Calculated properties

formula, space group, method, (ρλ)_max (worst transport axis) [×10⁻¹⁶ Ω m²]
SrCu3P2, C2/m, r2SCAN, 75.9
Sr2AgAuBi2, P3m1, r2SCAN+rVV10, 919
CaMg2Ag2, I4/mmm, r2SCAN, 12.4
Bi4As3Te, Pm, r2SCAN+rVV10, 26.5